At the r2SCAN+rVV10 level, rhombohedral Li2Mo3Te4 [No. 146] shows a calculated band gap of 1.06 eV.
At the G0W0 with spin-orbit coupling level, monoclinic Cs3BiO [No. 8] shows a calculated band gap of 1.41 eV.
At the HSE06 level, tetragonal NaLiHgSiS4 [No. 82] shows a calculated band gap of 3.27 eV.
According to r2SCAN, LuSb3O9 [P21/m] has a calculated band gap of 2.27 eV.
At the G0W0 with spin-orbit coupling level, monoclinic Zr3TeO8 [No. 14] shows a calculated band gap of 4.45 eV.
According to HSE06, tetragonal Mg24HgZn7O32 [No. 123] has a calculated band gap of 2.60 eV.
At the HSE06 level, Ca3TeSeS [P3m1] shows a calculated band gap of 2.16 eV.
According to G0W0 with spin-orbit coupling, MgAl6As4Se4 [I-42m] has a calculated band gap of 3.00 eV.